DFT results

formula  space group  system  functional  remark  result
AlCu2ScO4  P-3m1  -  r2SCAN+D3(BJ)-ATM  without LO-TO splitting  maximum zone-center phonon frequency (no LO-TO splitting) 778 cm-1
CuAg2Mo2  I4mm  +1.6% uniaxial strain along [001]  EAM (force field)  doubtful: it relaxed to a cell whose proportions differ from the given one's by over 8%  lowest zone-center optical phonon frequency (negative if imaginary) 69.19 cm-1
Cd2SO  Pmc21  -  DFT-PBEsol  -  computed Eg 0.17 eV
CaGeN  P4/nmm  +1% uniaxial strain along [001]  DFT (r2SCAN)  -  volume 16.0 Å³ per atom
SnZrS4  Cm  -  r2SCAN+D3(BJ)  -  cell length a 6.348 Å; b-axis lattice constant 3.666 Å; lattice parameter c 11.86 Å; ρ 4.067 g/cm³; mean nearest-neighbour distance 2.566 Å; mean nearest-neighbour (NN) distance of zirconium for a coordination number of 6 2.562 Å
LaCl2Br  R-3m  -  r2SCAN+rVV10  -  volume 27.6 Å³ per atom
ordered Sn0.375Si0.125Ge0.5  Amm2  -0.5% biaxial strain in the (100) plane  DFT (r2SCAN)  -  volume 26.7 Å³ per atom
Cu3AuLi2  P4/mmm  -  DFT (LDA)  -  average DOS within approximately ±0.2 eV of the Fermi level 0.301 states/eV per atom